DFT results

Crystal & Space group & System & Method & Remark & Result \\
\hline
GeSSeSn & Amm2, orthorhombic & at 6 GPa & DFT-PBEsol & - & density of states within about 0.2 eV of the Fermi energy 0.031 states/eV per atom \\
Bi2I2NbSb & P-6m2, hexagonal & - & DFT-PBE & - & density of states within about 0.2 eV of the Fermi energy 0.714 states/eV per atom \\
CGe2NbSi2 & P3m1, trigonal & - & DFT-PBEsol & - & density of states within about 0.2 eV of the Fermi energy 0.395 states/eV per atom \\
Se4SnZr & P2/m, monoclinic & +1.5% biaxial strain in the (100) plane & DFT (LDA) & doubtful: the k-mesh, or the interpolation on it, may be too coarse & density of states within about 0.2 eV of the Fermi energy 0.256 states/eV per atom \\
La2MgNi2 & P4/mbm, tetragonal & - & DFT-PBEsol & - & density of states within about 0.2 eV of the Fermi energy 0.761 states/eV per atom \\
V2GeO & Cmmm & - & PBE+U & - & density of states within about 0.2 eV of the Fermi energy 0.588 states/eV per atom; avg. Fermi velocity vF 3.197 10⁵ m/s \\
IrPt3Si4 & Pm & -1.2% biaxial strain in the (010) plane & DFT-PBE & - & density of states within about 0.2 eV of the Fermi energy 0.236 states/eV per atom; strain energy Es 3.385 meV per atom; half-trace of the in-plane stress tensor (compression negative) -2.970 GPa \\
HgPbZn2 & F-43m, cubic & - & DFT-r2SCAN & - & density of states within about 0.2 eV of the Fermi energy 0.388 states/eV per atom; avg. Fermi velocity vF 11.51 10⁵ m/s \\
Ni2PtSi4Ta & Pm, monoclinic & - & DFT-PBEsol & - & density of states within about 0.2 eV of the Fermi energy 0.298 states/eV per atom \\
Ca2FeVO6 & P4/mmm & - & DFT-PBE & - & density of states within about 0.2 eV of the Fermi energy 0.266 states/eV per atom; spin polarization near the Fermi level -47.20 %; highest spin moment of any atom 2.315 μB \\
BiO6RuSc2 & R3, rhombohedral & at 5 GPa & SCAN & - & density of states within about 0.2 eV of the Fermi energy 0.373 states/eV per atom; spin polarization near the Fermi level -99.91 %; highest spin moment of any atom 0.766 μB \\
Al6NbTa & C2/m, monoclinic & - & DFT-PBE & - & density of states within about 0.2 eV of the Fermi energy 0.139 states/eV per atom \\
half-Heusler CuMgSb & - & +1.5% biaxial strain in the (001) plane, other dimensions held & AM05 & - & density of states within about 0.2 eV of the Fermi energy 0.149 states/eV per atom; strain energy Es 4.342 meV per atom; half-trace of the in-plane stress tensor (compression negative) 2.166 GPa \\
GeSi3Ti4 & P2/m, monoclinic & -0.5% biaxial strain in the (001) plane & DFT-PBE & - & density of states within about 0.2 eV of the Fermi energy 0.544 states/eV per atom; strain energy Es 0.592 meV per atom; half-trace of the in-plane stress tensor (compression negative) -0.845 GPa \\
BiPbSbSn & R3m, rhombohedral & on the lattice of PbSnAsBi & DFT-PBE & - & density of states within about 0.2 eV of the Fermi energy 0.502 states/eV per atom; avg. Fermi velocity vF 6.031 10⁵ m/s \\
TiS & P-6m2 & -1% uniaxial strain along [0001] & DFT-PBEsol & doubtful & density of states within about 0.2 eV of the Fermi energy 0.198 states/eV per atom \\
cubic perovskite CuLaO3 & - & started as P4/mmm & DFT (LDA) & - & density of states within about 0.2 eV of the Fermi energy 0.229 states/eV per atom \\
AlCu & R-3m & on the lattice of NiCu & WC & - & density of states within about 0.2 eV of the Fermi energy 0.304 states/eV per atom; avg. Fermi velocity vF 7.265 10⁵ m/s \\
SSe3TaW & P3m1, trigonal & +1.5% biaxial strain in the (0001) plane & PBE+D3(BJ) & - & density of states within about 0.2 eV of the Fermi energy 0.432 states/eV per atom; strain energy Es 6.039 meV per atom; half-trace of the in-plane stress tensor (compression negative) 3.318 GPa \\
IRbSe4 & F-43m, cubic & - & RPBE & - & density of states within about 0.2 eV of the Fermi energy 1.997 states/eV per atom \\
CuRh2 & I4/mcm, tetragonal & - & WC & - & density of states within about 0.2 eV of the Fermi energy 1.529 states/eV per atom; spin polarization near the Fermi level -3.91 %; highest spin moment of any atom 0.720 μB \\
Au2CoCu & C2/m, monoclinic & +6.75% shear strain between [100] and [010] & WC & - & density of states within about 0.2 eV of the Fermi energy 1.000 states/eV per atom; avg. Fermi velocity vF 2.657 10⁵ m/s; spin polarization near the Fermi level -71.73 %; highest spin moment of any atom 1.743 μB \\
MnNiO4Pd2 & C2/m, monoclinic & - & DFT-r2SCAN & - & density of states within about 0.2 eV of the Fermi energy 0.280 states/eV per atom; spin polarization near the Fermi level 43.61 %; highest spin moment of any atom 2.765 μB \\
GeHgIr4Mn2 & R-3m, rhombohedral & - & DFT-PBE & - & density of states within about 0.2 eV of the Fermi energy 0.595 states/eV per atom; spin polarization near the Fermi level 87.00 %; highest spin moment of any atom 3.416 μB \\